Within r²SCAN+rVV10, an antipolar Pbca HfO₂ (001) slab in vacuum (2 cation layers) (indexed on a 10.0 × 5.2 × 5.0 Å cell, bare) (remark: not checked against measurements; the film left that phase as it relaxed, and what it became depends on the search) is found to have an excess stress per surface in the direction of the 5.21 Å cell edge (positive values tensile) of 1.35 N/m, a half the slab's total excess 2D stress perpendicular to the 5.21 Å lattice vector (tensile positive) of 0.43 N/m and an excess shear stress abs(σ_12) per slab surface (axis 1 along the 5.21 Å lattice vector) of 5.03 N/m.

a free-standing (-101) slab of monoclinic (P21/c) Hf₀.₅Zr₀.₅O₂ with 3 cation layers (Hf and Zr in alternate planes, bare) was studied in r²SCAN+rVV10 (remark: not checked against measurements; the film left that phase as it relaxed, and what it became depends on the search), where its excess stress per surface in the direction of the 5.21 Å cell edge (positive values tensile) equals -2.65 N/m, its half the slab's total excess 2D stress perpendicular to the 5.21 Å lattice vector (tensile positive) equals 2.85 N/m and its excess shear stress abs(σ_12) per slab surface (axis 1 along the 5.21 Å lattice vector) equals 0.09 N/m.